DFT results

LDA run on Ba4Sr2AlGaO2 (#139) finished: ΔE_f = -1.29 eV per atom
HSE06 run on ZrTi2Nb6 (#12) (remark: doubtful: it includes the strain energy of another functional's geometry) finished: ΔE_f = 0.08 eV per atom
PET-OMat-S (machine-learned potential) run on CdZn3S2Se2 (#38) finished: ΔE_f = -0.70 eV per atom
r2SCAN+D3(BJ) run on TaPt (#129) finished: ΔE_f = -0.68 eV per atom